r2SCAN+rVV10 predicts that ordered Sn0.6Ge0.4S2 (space group P-3m1, trigonal) ((0001)-plane biaxial strain: -2.4%, cell clamped out of plane) has a calculated band gap of 0.9 eV.
DD-RSH-CAM gives Cs1 Sc1 Se2 (space group P-3m1, trigonal) a calculated band gap of 2.7 eV.
DFT (LDA) gives La1 Sn1 Y2 (space group P4mm, tetragonal) a calculated band gap of 0.0 eV.
DFT (LDA) predicts that CaScZn4 (space group Pmmm) (+2% biaxial strain in the (001) plane) has a calculated band gap of 0.0 eV.
HSE03 gives SnSi7 (space group I-42m) (-3% biaxial strain in the (001) plane) a calculated band gap of 0.5 eV.
hybrid DFT (HSE06) predicts that Co1 Nb10 Rh1 (space group C2/m, monoclinic) has a calculated band gap of 0.0 eV.
sX-LDA predicts that F2 Mn2 O1 Sr2 Te2 (space group I4/mmm, tetragonal) (uniaxial strain ε = -1% along [110]) has a calculated band gap of 2.7 eV.
vdW-DF2 predicts that Cd1 O4 Sn3 (space group Amm2, orthorhombic) has a calculated band gap of 0.5 eV.